Computed values

At the r2SCAN meta-GGA level, U3Ni2P2 in C2/m (remark: the crystal is unstable) shows an energy released upon reaction with solid Fe of 0.17 eV/atom.